Calculations on monoclinic copper molybdenum oxide (CuMoO4) (space group C2/c) with MS0 yield a total magnetic moment per atom of 0.17 μB/atom. Calculations on cubic intermetallic HfMnIr2 (space group Fm-3m) with hybrid DFT (HSE06) yield a total magnetic moment per atom of 1.25 μB/atom. Calculations on a (110)-oriented slab of intermetallic ErZn (t ≈ 7 Å, outermost Er atoms replaced with Y) with DFT (r2SCAN) yield a total magnetic moment per atom of 0.53 μB/atom. With HSEsol, we obtain for a 2D form of monoclinic iron nickel selenide (FeNiSe4) (space group C2/m) (2-layer stack) a total magnetic moment per atom of 0.31 μB/atom.